Q: What does PET-OMAD-S (machine-learned potential) give for Ti2NbMoN4 [No. 187]?
A: The energy of formation is -1.4 eV/atom.

Q: What does r2SCAN give for PtCuAl2 [No. 187] (remark: doubtful)?
A: The mean Fermi velocity is 7.089 10⁵ m/s.

Q: What does WC give for NbAuAl2 [P4/mmm]?
A: The density of states within about 0.2 eV of the Fermi level is 0.379 states/eV per atom and the mean Fermi velocity is 4.905 10⁵ m/s.

Q: What does r2SCAN give for ordered ZnS0.2Se0.8 [No. 160] (+2.4% biaxial strain in the (11-20) plane)?
A: The volume is 23 Å³/atom.

Q: What does r2SCAN give for In3AlP2As2 [No. 38] (remark: without LO-TO splitting)?
A: The top optical phonon is 361 cm-1.

Q: What does SevenNet-l3i5+D3(BJ) (machine-learned potential) give for ZnBiI [No. 63] (remark: doubtful: it relaxed to a cell whose proportions differ from the given one's by over 8%)?
A: The energy of formation is -0.2 eV/atom.

Task: estimate the vdW-DF-C09 result for CsBiS2 [No. 166].
Answer: lowest optical phonon at the zone centre (negative if imaginary) 49.98 cm⁻¹

Q: What does PBEsol give for BaAlGaO4 [No. 1]?
A: The mean electronic relative permittivity is 3.256 and the long-wavelength refractive index (mean over directions) is 1.804.